With r²SCAN, we obtain for a chlorine substitutional on arsenic in wurtzite gallium monoarsenide in P63mc, #186 (sublattice concentration 1/24) (remark: doubtful) a substitutional energy of 1.89 eV.
With GFN1-xTB (tight binding), we obtain for BeCu2Cl4 in I-42m (remark: doubtful) a harmonic average of the effective mass of holes over crystal directions of 4.201 m0.